{"compound": "single CO molecule on pristine unsupported hexagonal BL SiO2", "system": "in its well within the opening", "method": "r2SCAN+rVV10", "aperture expansion (mean in-plane nearest-neighbor displacement away from the guest) [Å]": 0.01, "maximum displacement magnitude u_max among sheet atoms [Å]": 0.03, "net spin moment [μ_B]": 0.00}